SrSn2I6 [C2/m]; DFT-HSE06; calculated E$_g$ (1L): 2.99 eV